First-principles data

Al3PdSr, (100) film, ~13 Å thick, outermost Al replaced by Ga
functional: hybrid DFT (HSE06)
remark: doubtful
DOS near EF (about ±0.2 eV): 0.391 states/eV per atom

rhombohedral MgNa2C2O6 (space group R-3), Ga replacing C, substituted fraction x = 1/8
functional: DFT (LDA)
remark: doubtful: it includes the strain energy of another functional's geometry
substitution energy: 3.9 eV

tetragonal Al4IrCaSi2 (space group P4/mmm), Ta replacing Ca, substituted fraction x = 1/4
functional: DFT-PBEsol
DOS near EF (about ±0.4 eV): 0.354 states/eV per atom

Mg4Ag2InGaS8 (space group Amm2)
functional: DFT (r2SCAN)
volume: 23 Å³/atom